PBE run on GeNbS₂ (P6₃/mmc, no. 194) finished: density = 4.82 g/cm³, energy above competing phases = 103 meV/atom, cohesive energy = 4.96 eV/atom, states at Fermi level = 0.36 per eV per atom
HSE06 run on vacancy-ordered double perovskite Cs2TeCl6 (Fm-3m) finished: calculated least direct gap = 3.52 eV
DD-r2SCANH with spin-orbit coupling run on MoP₂Se₂ (P6₃/mmc, no. 194) finished: calculated band gap = 1.1 eV
PBEsol run on Na2BaSiO4 (I-42m) finished: magnetic moment = 0.0 μB per atom